DFT results

compound, symmetry, system, experiment, theory, remark, result
Li₂MgHfS₄, No. 12, temperature: 300, -, Boltzmann equation in r2SCAN+rVV10, -, "mean lattice thermal conductivity at 300 K by the Boltzmann equation in r2SCAN 2.87 W/(m K); lattice thermal conductivity in its worst direction at 300 K by the Boltzmann equation in r2SCAN 1.35 W/(m K); ratio of the best direction's lattice thermal conductivity to the worst's at 300 K by the Boltzmann equation in r2SCAN 3.68; mean width of the phonons, as a share of their frequency, at 300 K by the Boltzmann equation in r2SCAN 4.20 %; share of the lattice thermal conductivity that is tunnelling between modes at 300 K by the Boltzmann equation in r2SCAN 11.00 %"
CuGaSeS, No. 9, temperature: 300, -, Boltzmann equation in r2SCAN, -, "mean lattice thermal conductivity at 300 K by the Boltzmann equation in r2SCAN 7.59 W/(m K); lattice thermal conductivity in its worst direction at 300 K by the Boltzmann equation in r2SCAN 6.66 W/(m K); ratio of the best direction's lattice thermal conductivity to the worst's at 300 K by the Boltzmann equation in r2SCAN 1.31; mean width of the phonons, as a share of their frequency, at 300 K by the Boltzmann equation in r2SCAN 2.10 %; share of the lattice thermal conductivity that is tunnelling between modes at 300 K by the Boltzmann equation in r2SCAN 1.32 %"
MgTe, No. 216, temperature: 300, -, Boltzmann equation in r2SCAN, -, "mean lattice thermal conductivity at 300 K by the Boltzmann equation in r2SCAN 18.16 W/(m K); lattice thermal conductivity in r2SCAN at 300 K in the worst direction 18.16 W/(m K); ratio of the best direction's lattice thermal conductivity to the worst's at 300 K by the Boltzmann equation in r2SCAN 1.00; mean width of the phonons, as a share of their frequency, at 300 K by the Boltzmann equation in r2SCAN 0.79 %; share of the lattice thermal conductivity that is tunnelling between modes at 300 K by the Boltzmann equation in r2SCAN 0.64 %"
HgTeO4, C2/c, temperature: 300, -, Boltzmann equation in r2SCAN, relaxed again to a b axis 17% shorter than its try's, "mean lattice thermal conductivity at 300 K by the Boltzmann equation in r2SCAN 6.27 W/(m K); lattice thermal conductivity in r2SCAN at 300 K in the worst direction 1.08 W/(m K); ratio of the best direction's lattice thermal conductivity to the worst's at 300 K by the Boltzmann equation in r2SCAN 13.13; mean width of the phonons, as a share of their frequency, at 300 K by the Boltzmann equation in r2SCAN 1.40 %; share of the lattice thermal conductivity that is tunnelling between modes at 300 K by the Boltzmann equation in r2SCAN 2.77 %"
chalcopyrite ZnSnAs₂, -, temperature: 300, thermal conductivity = 7.4 W/(m K) (298 K), Boltzmann equation in r2SCAN, -, "mean lattice thermal conductivity at 300 K by the Boltzmann equation in r2SCAN 17.33 W/(m K); lattice thermal conductivity in its worst direction at 300 K by the Boltzmann equation in r2SCAN 16.96 W/(m K); ratio of the best direction's lattice thermal conductivity to the worst's at 300 K by the Boltzmann equation in r2SCAN 1.06; mean width of the phonons, as a share of their frequency, at 300 K by the Boltzmann equation in r2SCAN 1.10 %; share of the lattice thermal conductivity that is tunnelling between modes at 300 K by the Boltzmann equation in r2SCAN 1.30 %"
Ge₂Te₃, No. 15, "temperature: 300, grain: 20", -, Boltzmann equation in r2SCAN+rVV10, relaxed again to a volume 11% smaller than its try's, "mean lattice thermal conductivity at 300 K by the Boltzmann equation in r2SCAN 0.59 W/(m K); lattice thermal conductivity in its worst direction at 300 K by the Boltzmann equation in r2SCAN 0.39 W/(m K); ratio of the best direction's lattice thermal conductivity to the worst's at 300 K by the Boltzmann equation in r2SCAN 1.74; mean width of the phonons, as a share of their frequency, at 300 K by the Boltzmann equation in r2SCAN 2.16 %; share of the lattice thermal conductivity that is tunnelling between modes at 300 K by the Boltzmann equation in r2SCAN 15.32 %; mean lattice thermal conductivity in r2SCAN at 300 K in grains of 20 nm 0.415 W/(m K)"
ordered ZnSe₀.₂₅S₀.₇₅, No. 121, temperature: 300, -, Boltzmann equation in r2SCAN, -, "mean lattice thermal conductivity at 300 K by the Boltzmann equation in r2SCAN 22.57 W/(m K); lattice thermal conductivity in its worst direction at 300 K by the Boltzmann equation in r2SCAN 22.09 W/(m K); ratio of the best direction's lattice thermal conductivity to the worst's at 300 K by the Boltzmann equation in r2SCAN 1.07; mean width of the phonons, as a share of their frequency, at 300 K by the Boltzmann equation in r2SCAN 1.51 %; share of the lattice thermal conductivity that is tunnelling between modes at 300 K by the Boltzmann equation in r2SCAN 0.72 %"
Mg₂AsN₃, No. 36, "temperature: 300, grain: 40", -, Boltzmann equation in r2SCAN, -, "mean lattice thermal conductivity at 300 K by the Boltzmann equation in r2SCAN 43.24 W/(m K); lattice thermal conductivity in its worst direction at 300 K by the Boltzmann equation in r2SCAN 39.52 W/(m K); ratio of the best direction's lattice thermal conductivity to the worst's at 300 K by the Boltzmann equation in r2SCAN 1.24; mean width of the phonons, as a share of their frequency, at 300 K by the Boltzmann equation in r2SCAN 0.62 %; share of the lattice thermal conductivity that is tunnelling between modes at 300 K by the Boltzmann equation in r2SCAN 0.62 %; mean lattice thermal conductivity in grains of 40 nm at 300 K by the Boltzmann equation in r2SCAN 14.27 W/(m K)"
Ba5Bi3O, Fmmm, temperature: 300, -, Boltzmann equation in r2SCAN, -, "mean lattice thermal conductivity at 300 K by the Boltzmann equation in r2SCAN 0.50 W/(m K); lattice thermal conductivity in r2SCAN at 300 K in the worst direction 0.44 W/(m K); ratio of the lattice thermal conductivity in r2SCAN at 300 K in the best direction to that in the worst 1.28; mean width of the phonons, as a share of their frequency, in r2SCAN at 300 K 3.6 %; share of the lattice thermal conductivity that is tunnelling between modes at 300 K by the Boltzmann equation in r2SCAN 22.59 %"
ZnBeTe2, I-42d, temperature: 300, -, Boltzmann equation in r2SCAN, -, "mean lattice thermal conductivity at 300 K by the Boltzmann equation in r2SCAN 15.87 W/(m K); lattice thermal conductivity in r2SCAN at 300 K in the worst direction 15.05 W/(m K); ratio of the lattice thermal conductivity in r2SCAN at 300 K in the best direction to that in the worst 1.08; mean width of the phonons, as a share of their frequency, in r2SCAN at 300 K 0.5 %; share of the lattice thermal conductivity that is tunnelling between modes at 300 K by the Boltzmann equation in r2SCAN 0.93 %"
MgSiAsP, No. 9, temperature: 300, -, Boltzmann equation in r2SCAN, -, "mean lattice thermal conductivity at 300 K by the Boltzmann equation in r2SCAN 18.64 W/(m K); lattice thermal conductivity in its worst direction at 300 K by the Boltzmann equation in r2SCAN 17.31 W/(m K); ratio of the best direction's lattice thermal conductivity to the worst's at 300 K by the Boltzmann equation in r2SCAN 1.21; mean width of the phonons, as a share of their frequency, at 300 K by the Boltzmann equation in r2SCAN 0.66 %; share of the lattice thermal conductivity that is tunnelling between modes at 300 K by the Boltzmann equation in r2SCAN 0.42 %"
In3AsP2, Imm2, temperature: 300, -, Boltzmann equation in r2SCAN+rVV10, -, "mean lattice thermal conductivity at 300 K by the Boltzmann equation in r2SCAN 38.71 W/(m K); lattice thermal conductivity in r2SCAN with dispersion forces at 300 K in the worst direction 38.07 W/(m K); ratio of the lattice thermal conductivity in r2SCAN with dispersion forces at 300 K in the best direction to that in the worst 1.03; mean width of the phonons, as a share of their frequency, in r2SCAN with dispersion forces at 300 K 0.7 %; share of the lattice thermal conductivity that is tunnelling between modes at 300 K by the Boltzmann equation in r2SCAN 0.00 %"
Hg2Cd2ZnTe5, C2, temperature: 300, -, Boltzmann equation in r2SCAN+rVV10, -, "mean lattice thermal conductivity at 300 K by the Boltzmann equation in r2SCAN 0.88 W/(m K); lattice thermal conductivity in its worst direction at 300 K by the Boltzmann equation in r2SCAN 0.83 W/(m K); ratio of the best direction's lattice thermal conductivity to the worst's at 300 K by the Boltzmann equation in r2SCAN 1.10; mean width of the phonons, as a share of their frequency, at 300 K by the Boltzmann equation in r2SCAN 4.86 %; share of the lattice thermal conductivity that is tunnelling between modes at 300 K by the Boltzmann equation in r2SCAN 11.21 %"
Ag₂CdSiS₄, No. 82, temperature: 300, -, Boltzmann equation in r2SCAN, -, "mean lattice thermal conductivity at 300 K by the Boltzmann equation in r2SCAN 0.51 W/(m K); lattice thermal conductivity in its worst direction at 300 K by the Boltzmann equation in r2SCAN 0.43 W/(m K); ratio of the best direction's lattice thermal conductivity to the worst's at 300 K by the Boltzmann equation in r2SCAN 1.26; mean width of the phonons, as a share of their frequency, in r2SCAN at 300 K 5.9 %; share of the lattice thermal conductivity that is tunnelling between modes in r2SCAN at 300 K 27.64 %"
hexagonal Y₂O₂S, -, temperature: 300, -, Boltzmann equation in r2SCAN, -, "mean lattice thermal conductivity at 300 K by the Boltzmann equation in r2SCAN 15.85 W/(m K); lattice thermal conductivity in its worst direction at 300 K by the Boltzmann equation in r2SCAN 12.55 W/(m K); ratio of the best direction's lattice thermal conductivity to the worst's at 300 K by the Boltzmann equation in r2SCAN 1.40; mean width of the phonons, as a share of their frequency, in r2SCAN at 300 K 1.1 %"
Mo₂O₃, No. 127, "temperature: 300, grain: 20", -, Boltzmann equation in r2SCAN+rVV10, "without scattering by electrons; metallic, and in good metals electrons carry most of the heat; the lattice part leaves out scattering by electrons, so may be too high", mean lattice thermal conductivity at 300 K by the Boltzmann equation in r2SCAN 14.15 W/(m K); lattice thermal conductivity in its worst direction at 300 K by the Boltzmann equation in r2SCAN 10.10 W/(m K); ratio of the best direction's lattice thermal conductivity to the worst's at 300 K by the Boltzmann equation in r2SCAN 2.20; mean lattice thermal conductivity in r2SCAN with dispersion forces at 300 K in grains of 20 nm 4.89 W/(m K)
SrZnB₂O₅, No. 5, -, -, Boltzmann equation in r2SCAN, -, "mean lattice thermal conductivity at 300 K by the Boltzmann equation in r2SCAN 2.99 W/(m K); lattice thermal conductivity in its worst direction at 300 K by the Boltzmann equation in r2SCAN 2.11 W/(m K); ratio of the best direction's lattice thermal conductivity to the worst's at 300 K by the Boltzmann equation in r2SCAN 1.97; mean width of the phonons, as a share of their frequency, at 300 K by the Boltzmann equation in r2SCAN 3.64 %; share of the lattice thermal conductivity that is tunnelling between modes at 300 K by the Boltzmann equation in r2SCAN 8.48 %"
Cu₂SnSe₂S, No. 9, temperature: 300, -, Boltzmann equation in r2SCAN, without scattering by electrons, mean lattice thermal conductivity at 300 K by the Boltzmann equation in r2SCAN 3.74 W/(m K); lattice thermal conductivity in its worst direction at 300 K by the Boltzmann equation in r2SCAN 3.46 W/(m K); ratio of the best direction's lattice thermal conductivity to the worst's at 300 K by the Boltzmann equation in r2SCAN 1.15
HgCd4Te5, I-4, temperature: 300, -, Boltzmann equation in r2SCAN+rVV10, -, "mean lattice thermal conductivity at 300 K by the Boltzmann equation in r2SCAN 1.41 W/(m K); lattice thermal conductivity in its worst direction at 300 K by the Boltzmann equation in r2SCAN 1.31 W/(m K); ratio of the best direction's lattice thermal conductivity to the worst's at 300 K by the Boltzmann equation in r2SCAN 1.10; mean width of the phonons, as a share of their frequency, in r2SCAN with dispersion forces at 300 K 3.9 %; share of the lattice thermal conductivity that is tunnelling between modes in r2SCAN with dispersion forces at 300 K 8.08 %"
chalcopyrite CuGaSe₂, -, temperature: 300, -, Boltzmann equation in r2SCAN+rVV10, -, "mean lattice thermal conductivity at 300 K by the Boltzmann equation in r2SCAN 9.28 W/(m K); lattice thermal conductivity in its worst direction at 300 K by the Boltzmann equation in r2SCAN 9.08 W/(m K); ratio of the best direction's lattice thermal conductivity to the worst's at 300 K by the Boltzmann equation in r2SCAN 1.07; mean width of the phonons, as a share of their frequency, in r2SCAN with dispersion forces at 300 K 1.7 %"
RbCu2TaS4, Ama2, -, -, Boltzmann equation in r2SCAN, -, "mean lattice thermal conductivity at 300 K by the Boltzmann equation in r2SCAN 0.72 W/(m K); lattice thermal conductivity in its worst direction at 300 K by the Boltzmann equation in r2SCAN 0.27 W/(m K); ratio of the best direction's lattice thermal conductivity to the worst's at 300 K by the Boltzmann equation in r2SCAN 4.86; mean width of the phonons, as a share of their frequency, at 300 K by the Boltzmann equation in r2SCAN 4.03 %; share of the lattice thermal conductivity that is tunnelling between modes at 300 K by the Boltzmann equation in r2SCAN 12.94 %"
MgZrO₃, No. 148, temperature: 300, -, Boltzmann equation in r2SCAN, -, "mean lattice thermal conductivity at 300 K by the Boltzmann equation in r2SCAN 8.96 W/(m K); lattice thermal conductivity in r2SCAN at 300 K in the worst direction 8.79 W/(m K); ratio of the lattice thermal conductivity in r2SCAN at 300 K in the best direction to that in the worst 1.06; mean width of the phonons, as a share of their frequency, in r2SCAN at 300 K 1.9 %; share of the lattice thermal conductivity that is tunnelling between modes at 300 K by the Boltzmann equation in r2SCAN 4.52 %"
Ga₂AlN₃, No. 36, "temperature: 300, grain: 20", -, Boltzmann equation in r2SCAN, -, "mean lattice thermal conductivity at 300 K by the Boltzmann equation in r2SCAN 118.71 W/(m K); lattice thermal conductivity in its worst direction at 300 K by the Boltzmann equation in r2SCAN 111.88 W/(m K); ratio of the best direction's lattice thermal conductivity to the worst's at 300 K by the Boltzmann equation in r2SCAN 1.11; mean width of the phonons, as a share of their frequency, at 300 K by the Boltzmann equation in r2SCAN 0.33 %; share of the lattice thermal conductivity that is tunnelling between modes at 300 K by the Boltzmann equation in r2SCAN 0.10 %; mean lattice thermal conductivity in r2SCAN at 300 K in grains of 20 nm 9.89 W/(m K)"
YCuTe₂, No. 156, temperature: 300, -, Boltzmann equation in r2SCAN+rVV10, -, "mean lattice thermal conductivity at 300 K by the Boltzmann equation in r2SCAN 4.14 W/(m K); lattice thermal conductivity in its worst direction at 300 K by the Boltzmann equation in r2SCAN 3.26 W/(m K); ratio of the best direction's lattice thermal conductivity to the worst's at 300 K by the Boltzmann equation in r2SCAN 1.41; mean width of the phonons, as a share of their frequency, at 300 K by the Boltzmann equation in r2SCAN 1.84 %; share of the lattice thermal conductivity that is tunnelling between modes at 300 K by the Boltzmann equation in r2SCAN 2.04 %"
K₄ThO₄, No. 2, temperature: 300, -, Boltzmann equation in r2SCAN, -, "mean lattice thermal conductivity at 300 K by the Boltzmann equation in r2SCAN 1.16 W/(m K); lattice thermal conductivity in r2SCAN at 300 K in the worst direction 1.02 W/(m K); ratio of the best direction's lattice thermal conductivity to the worst's at 300 K by the Boltzmann equation in r2SCAN 1.31; mean width of the phonons, as a share of their frequency, at 300 K by the Boltzmann equation in r2SCAN 6.21 %; share of the lattice thermal conductivity that is tunnelling between modes at 300 K by the Boltzmann equation in r2SCAN 27.90 %"
ScGe₃Te₆, No. 11, -, -, Boltzmann equation in r2SCAN+rVV10, "without scattering by electrons; metallic, and in good metals electrons carry most of the heat; the lattice part leaves out scattering by electrons, so may be too high", mean lattice thermal conductivity at 300 K by the Boltzmann equation in r2SCAN 0.82 W/(m K)